First-principles data

Task: estimate the optB88-vdW result for BaBe<sub>2</sub>Sb<sub>2</sub> [I4/mmm].
Answer: enthalpy of formation -0.38 eV per atom

Task: estimate the HSE06+D3(BJ) result for H<sub>2</sub>InCl<sub>5</sub> [P1] (remark: without LO-TO splitting).
Answer: highest-frequency Γ mode without LO–TO splitting 2792 cm-1

Q: What does GGA-PBEsol give for Ba<sub>2</sub>SrWO<sub>6</sub> [Fm-3m] (on the lattice of Ba2SrSeO6) (remark: without LO-TO splitting)?
A: The highest-frequency Γ mode without LO–TO splitting is 919 cm-1.

Q: What does GGA-PBEsol give for YCoIrGe<sub>2</sub> [I-4m2] (remark: without LO-TO splitting)?
A: The highest-frequency Γ mode without LO–TO splitting is 288 cm-1.